With DFT-PBEsol, we obtain for the (010) surface of Rh5Sn (space group C2/m) (3.9 Å film) a γ_surf of 2.20 J m-2. With r²SCAN+D3(BJ), we obtain for the (001) surface of RbNaMgO2 (space group C2/c) (4.6 Å film) a conduction band minimum below the vacuum level of 1.52 eV. With DFT-HSE06, we obtain for monoclinic strontium metavanadate (SrV2O6) (space group #12) a calculated bandgap of 3.99 eV. Calculations on the neutral point defect Cr_i in α-chromium (32-atom supercell, elemental reference states) with ADP (force field) yield a defect formation energy of 4.13 eV. With DFT-HSE06, we obtain for the neutral point defect Co_Si in orthorhombic CoSiTa (space group #62) (24-atom host supercell) a density of states within about 0.4 eV of the Fermi energy of 0.315 states/eV per atom. With DFT-PBEsol, we obtain for NbCoAl5 (space group P4/mmm) a density of states within about 0.4 eV of the Fermi energy of 0.500 states/eV per atom. With DFT-HSE06, we obtain for trigonal MoN2Ta (space group #164) (remark: doubtful: it includes the strain energy of another functional's geometry) a ΔH_f of -0.72 eV atom⁻¹. With r²SCAN+D3(BJ), we obtain for a neutral Rh vacancy (site 2 of 4) in Sr3CaRh8 (space group Cm) (36-atom cell, from the pure elements) (remark: doubtful: it includes the strain energy of another functional's geometry) a defect formation energy of 1.25 eV. With r²SCAN+rVV10, we obtain for the point defect Al_Cd (site 2 of 4) in monoclinic Cd4Mg2S5Se (space group #8) (site fraction 1/12) (remark: doubtful: it includes the strain energy of another functional's geometry) a substitutional energy of 0.48 eV. Calculations on triclinic Ga4In7Sr3 (space group #2) with DFT-HSE06 yield a density of states within about 0.4 eV of the Fermi energy of 0.302 states/eV per atom. With r²SCAN+rVV10, we obtain for Ge substituting for Ga in a sheet of HgGaTeI (1 in 9) (remark: doubtful) a vacuum work function of 4.39 eV. Calculations on a neutral Pd-on-V antisite in VPd5Au2 (space group I4/mmm) (32-atom cell, from the pure elements) with r²SCAN+D3(BJ) (remark: doubtful: it includes the strain energy of another functional's geometry) yield a defect formation energy of 0.67 eV.